Calculated properties

formula	space group	case	method	remark	result	measured
Sn4S5Se3	Pm	Nb substituting for Sn (site 1 of 4), 12.5% Nb	DFT-LDA	doubtful	total spin magnetic moment of the cell 0.001 Bohr magnetons; maximum site-projected spin moment 0.000 Bohr magnetons	-
rhombohedral Fe9ThGd2	#160	-	PET-OMat-S (machine-learned potential)	-	heat of formation -0.03 eV per atom	-
hexagonal TaN	#187	W-for-Ta substitution (W(Ta)), doped at 1 in 18, biaxially strained by -2.4% in the (0001) plane	MACE-MPA-0 (machine-learned potential)	-	ΔE_sub 1.27 eV	-
orthorhombic W3V2Ta	#65	-	DFT-LDA	-	heat of formation -0.06 eV per atom	-
cubic InP	#216	Ge-for-In substitution (Ge(In)), 1-in-27 replacement	DFT (r2SCAN)	doubtful	total spin magnetic moment of the cell 0.000 Bohr magnetons; maximum site-projected spin moment 0.000 Bohr magnetons	-
cubic PdRbCsCl6	#216	neutral Rb-site vacancy (V(Rb)), 36-atom host supercell	B3LYP	doubtful	total spin magnetic moment of the cell 1 Bohr magnetons	-
hexagonal WHfN2	#187	-	DFT (PBE)	without LO-TO splitting	highest Γ-point phonon frequency 566 cm⁻¹	-
InGa3B2P6	P3m1	neutral P vacancy (site 1 of 6), 36-atom cell, from the pure elements	MACE-MPA-0+D3(BJ) (machine-learned potential)	-	ΔEf 1.75 eV	-
monoclinic ZnMgSi2N4	#4	neutral Si on the N site (Si(N)) (site 2 of 4), 32-atom host supercell	DFT (PBE)	-	total spin magnetic moment of the cell 1 Bohr magnetons; maximum site-projected spin moment 0.145 Bohr magnetons	-
orthorhombic Ta2O5	#65	-	DFT (PBEsol)	-	heat of formation -2.90 eV per atom	Ta2O5 (phase not stated): formation enthalpy = -2050 kJ/mol (293 K)
orthorhombic ordered W0.5Mo0.5S2	#59	2D slab, 2-layer	r²SCAN+rVV10	-	IP 5.56 eV	-
monoclinic Al2Ga2PNSb2	#3	-	optB86b-vdW	-	calculated E_gap 0.00 eV	-
HfZrSn2S8	C2/m	-	rSCAN	doubtful: it includes the strain energy of another functional's geometry	ZrSnS4–HfSnS4 mixing energy (Imma endmembers as reference) 0.134 meV atom⁻¹	-
tetragonal Ti4CN3	#123	B-for-N substitution (B(N)) (site 2 of 2), 1-in-12 replacement	MACE-MPA-0 (machine-learned potential)	-	ΔE_sub 2.59 eV	-
trigonal YBr	#164	La-for-Y substitution (La(Y)), 25% La doping	r²SCAN+D3(BJ)	-	lattice constant a 3.809 Å; unit-cell edge length c 10.08 Å; mean dopant–neighbour distance over the 3 closest atoms 3.042 Å; atomic volume change ΔΩ/Ω0 3.526 %	-
L10 AgAu	#123	-	PW91	-	mean atomic volume 18.0 A^3/atom	-